First-principles data

Crystal; Space group; Theory; Result
K3LiHf2Te6; C2/m; r2SCAN+rVV10; "nearest neighbours (Hf–Te) 2.90 Å; nearest neighbours (Li–Te) 3.02 Å; nearest neighbours (K–Te) 3.39 Å"
TaNb2Au2; I4/mmm; DFT-r2SCAN; "nearest neighbours (Nb–Au) 2.84 Å; nearest neighbours (Ta–Nb) 2.85 Å"